Calculated properties

Within B2GP-PLYP-D3(BJ)//ωB97X-D3(BJ), the gas-phase dissociative ionization e⁻ + AlMe2(NC4H8) → AlMe2⁺ + NC4H8 + 2 e⁻ (ligand: pyrrolidino) (remark: not checked against measurements) is found to have a thermodynamic threshold energy at 0 K of 10.15 eV.